Simulation summary

compound	system	theory	remark	binding energy of the W 4f7/2 photoemission line (zero at the Fermi level, calibrated using one measured line) [eV]	W 4f7/2 chemical shift referenced to the substrate's own W 4f7/2 line [eV]
clean W(110) surface	surface W atom (bonded to 10 W, and to Ru of the adsorbate; 0.1 Å above the adsorbate-free surface's top heavy atom) beside the adsorbed product of the step Ru(dmbd)(CO)3 → Ru(dmbd)(CO)2* + CO* (dmbd = 2,3-dimethylbutadiene), adsorbed at a surface density of 0.88 × 10¹⁴ per cm²	RPBE ΔSCF on r²SCAN+rVV10 geometries	its lab check passed, but had no case like this; the product may have lower forms	31.42	0.03